Simulation summary

Crystal & Space group & Theory & Result \\
\hline
Cr11NiS16 & C2/m, monoclinic & r2SCAN meta-GGA & Vzz at the Ni nucleus -1.28 ×10²¹ V/m²; electric field gradient asymmetry η at the nickel nucleus 0.90; unsigned quadrupole coupling constant (QCC) of Ni 5.03 MHz; highest-frequency Ni NQR line 2.83 MHz \\
Bi2AcNa3Se6 & C2/m, monoclinic & r²SCAN+rVV10 & Vzz at the Bi nucleus -0.60 ×10²¹ V/m²; electric field gradient asymmetry η at the bismuth nucleus 0.99; unsigned quadrupole coupling constant (QCC) of Bi 6.10 MHz; highest-frequency Bi NQR line 0.931 MHz; Vzz at the Ac nucleus 7.15 ×10²¹ V/m²; electric field gradient asymmetry η at the actinium nucleus 0.27 \\
Cs4SrH6 & R-3c & r²SCAN+rVV10 & Vzz at the Sr nucleus 0.28 ×10²¹ V/m²; electric field gradient asymmetry η at the strontium nucleus 0.00; unsigned quadrupole coupling constant (QCC) of Sr 2.07 MHz; highest-frequency Sr NQR line 0.345 MHz; Vzz at the H nucleus 0.132 ×10²¹ V/m²; electric field gradient asymmetry η at the hydrogen nucleus 0.31 \\
LaRuIrB2 & I-4m2 & r2SCAN meta-GGA & Vzz at the La nucleus -22.3 ×10²¹ V/m²; electric field gradient asymmetry η at the lanthanum nucleus 0.00; unsigned quadrupole coupling constant (QCC) of La 111 MHz; highest-frequency La NQR line 23.8 MHz; Vzz at the Ru nucleus 14.8 ×10²¹ V/m²; electric field gradient asymmetry η at the ruthenium nucleus 0.00 \\
Ga6GeTe10 & C2, monoclinic & r²SCAN+rVV10 & Vzz at the Ge nucleus 1.68 ×10²¹ V/m²; electric field gradient asymmetry η at the germanium nucleus 0.39; unsigned quadrupole coupling constant (QCC) of Ge 7.98 MHz; highest-frequency Ge NQR line 1.31 MHz \\
Sn2Ag2Ca & I4/mmm, tetragonal & r2SCAN meta-GGA & Vzz at the Sn nucleus 4.10 ×10²¹ V/m²; electric field gradient asymmetry η at the tin nucleus 0.00 \\
CrGa2BiO6 & C2/c, monoclinic & r²SCAN+U & Vzz at the Bi nucleus -49.8 ×10²¹ V/m²; electric field gradient asymmetry η at the bismuth nucleus 0.46; unsigned quadrupole coupling constant (QCC) of Bi 509 MHz; highest-frequency Bi NQR line 83.3 MHz; Vzz at the Ga nucleus 6.56 ×10²¹ V/m²; electric field gradient asymmetry η at the gallium nucleus 0.30 \\
URb2O2F4 & C2/m, monoclinic & r2SCAN meta-GGA & Vzz at the O nucleus 1.09 ×10²¹ V/m²; electric field gradient asymmetry η at the oxygen nucleus 0.23; unsigned quadrupole coupling constant (QCC) of O 0.674 MHz; highest-frequency O NQR line 0.200 MHz; Vzz at the F nucleus -3.46 ×10²¹ V/m²; electric field gradient asymmetry η at the fluorine nucleus 0.89 \\